DFT results

When LiAlTe$_2$ (space group R-3m, #166) is calculated with optB88-vdW, the min. optical phonon freq. at Γ (imag. as negative) is 54.71 cm-1.
We ran PBEsol on In4GaAlP6 (space group P3m1) and found that its min. optical phonon freq. at Γ (imag. as negative) is 36.13 cm-1.
When ordered Ge$_{0.25}$Si$_{0.75}$ (space group P2$_1$/m, #11) (pressure: 3 GPa) is calculated with GFN1-xTB (tight binding), the min. optical phonon freq. at Γ (imag. as negative) is 33.27 cm-1.
When AlB2-type YB2 (space group P6/mmm) (+2.4% biaxial strain in the (0001) plane) is calculated with PET-OMat-S (machine-learned potential), the min. optical phonon freq. at Γ (imag. as negative) is 343.5 cm-1.
When ordered ZrS$_{1.5}$Se$_{0.5}$ (space group P3m1, #156) is calculated with SevenNet-l3i5+D3(BJ) (machine-learned potential), the min. optical phonon freq. at Γ (imag. as negative) is 28.52 cm-1.
We ran PET-OMat-S (machine-learned potential) on Ca$_3$SiS (space group P3m1, #156) and found that its min. optical phonon freq. at Γ (imag. as negative) is 66.80 cm-1.
We ran MACE-MPA-0 (machine-learned potential) on Ir$_2$NiGe$_2$Si (space group P3m1, #156) and found that its min. optical phonon freq. at Γ (imag. as negative) is 41.95 cm-1.
We ran SevenNet-l3i5 (machine-learned potential) on RhCo (space group P-6m2, #187) ((10-10) plane strained biaxially by -1.2%) and found that its min. optical phonon freq. at Γ (imag. as negative) is 146.4 cm-1.
When SrSnO3 (space group Pm-3m) (on the lattice of SrTiO3) is calculated with r2SCAN, the min. optical phonon freq. at Γ (imag. as negative) is 139.2 cm-1.
We ran PET-OMat-S (machine-learned potential) on Sn$_2$ZnSeTe$_2$ (space group P3m1, #156) and found that its min. optical phonon freq. at Γ (imag. as negative) is 11.62 cm-1.
We ran PET-OMAD-S (machine-learned potential) on ordered In$_{0.75}$Ga$_{0.25}$As (space group P-43m, #215) (in the unit cell of In$_3$GaSb$_4$) and found that its min. optical phonon freq. at Γ (imag. as negative) is 59.74 cm-1.
When inverse Heusler Mn$_2$CoAl (space group F-43m, #216) ((001) plane strained biaxially by +1.6%) is calculated with MACE-MPA-0 (machine-learned potential), the min. optical phonon freq. at Γ (imag. as negative) is 162.6 cm-1.
When SnSi9 (space group R3m) is calculated with MACE-MPA-0 (machine-learned potential), the min. optical phonon freq. at Γ (imag. as negative) is 55.45 cm-1.
When LaScAl$_2$O$_6$ (space group I-42m, #121) is calculated with PBEsol, the min. optical phonon freq. at Γ (imag. as negative) is -209.1 cm-1.
We ran LDA on ordered In$_{0.5}$Ga$_{0.5}$Se (space group P4/mmm, #123) and found that its min. optical phonon freq. at Γ (imag. as negative) is 51.97 cm-1.
We ran PBE+D3(BJ) on AlBNP (space group P-6m2, #187) ((0001) plane strained biaxially by +0.75%) and found that its min. optical phonon freq. at Γ (imag. as negative) is 51.97 cm-1.
We ran PET-OMat-S (machine-learned potential) on ordered CdSe$_{0.5}$Te$_{0.5}$ (space group R3m, #160) ((0001) plane strained biaxially by -3%) and found that its min. optical phonon freq. at Γ (imag. as negative) is 29.16 cm-1.
We ran MACE-MPA-0 (machine-learned potential) on ordered LaNiGa$_{1.5}$Al$_{0.5}$ (space group Amm2, #38) and found that its min. optical phonon freq. at Γ (imag. as negative) is 62.51 cm-1.
We ran PBEsol on beta-NaFeO2-type MgSnN$_2$ and found that its min. optical phonon freq. at Γ (imag. as negative) is 107.9 cm-1.
When HfRuMoN$_3$ (space group I4mm, #107) is calculated with MACE-MPA-0 (machine-learned potential) (remark: doubtful: it relaxed to a cell whose proportions differ from the given one's by over 8%), the min. optical phonon freq. at Γ (imag. as negative) is -212.5 cm-1.
We ran PET-OMat-S (machine-learned potential) on WC-type NbN (space group P-6m2, #187) (strained +3.6% in shear between [1-100] and [11-20]) and found that its min. optical phonon freq. at Γ (imag. as negative) is 510.5 cm-1.
When HfSnO$_4$ (space group P-4m2, #115) is calculated with PBE, the min. optical phonon freq. at Γ (imag. as negative) is 40.96 cm-1.
We ran PET-OMat-S (machine-learned potential) on Co3Cu4Al5 (space group Cmm2) and found that its min. optical phonon freq. at Γ (imag. as negative) is -43.51 cm-1.
When IrNiSi (space group F-43m, #216) is calculated with PBE, the min. optical phonon freq. at Γ (imag. as negative) is 181.1 cm-1.
When RhAl$_2$ (space group Fm-3m, #225) is calculated with r2SCAN, the min. optical phonon freq. at Γ (imag. as negative) is 253.2 cm-1.
We ran vdW-DF-cx on MgIr2Si (space group Fm-3m) and found that its min. optical phonon freq. at Γ (imag. as negative) is 156.2 cm-1.
When ordered K$_{0.4}$Na$_{0.6}$F (space group I4/mmm, #139) is calculated with r2SCAN, the min. optical phonon freq. at Γ (imag. as negative) is 57.35 cm-1, the direction-averaged optical dielectric constant is 1.878, the polarization-averaged long-wavelength refractive index is 1.370 and the linear birefringence (e-ray index minus o-ray index) is -0.011.
We ran MACE-MPA-0 (machine-learned potential) on Ti$_2$ScAlO$_6$ (space group P4/mmm, #123) and found that its min. optical phonon freq. at Γ (imag. as negative) is -394.5 cm-1.
We ran MACE-MPA-0 (machine-learned potential) on Pb2InAsO6 (space group P4/mmm) and found that its min. optical phonon freq. at Γ (imag. as negative) is -258.4 cm-1.
When Na$_2$La$_2$Zr$_3$O$_{10}$ (space group I4/mmm, #139) is calculated with SevenNet-l3i5+D3(BJ) (machine-learned potential), the min. optical phonon freq. at Γ (imag. as negative) is -135.0 cm-1.
We ran PET-OMat-S+D3(BJ) (machine-learned potential) on InScAlN3 (space group P21) and found that its min. optical phonon freq. at Γ (imag. as negative) is 124.3 cm-1.
We ran PBEsol on CuScO$_2$ (space group P6$_3$/mmc, #194) (in the unit cell of CuGaO$_2$) and found that its min. optical phonon freq. at Γ (imag. as negative) is 13.05 cm-1, its direction-averaged optical dielectric constant is 6.719 and its polarization-averaged long-wavelength refractive index is 2.592.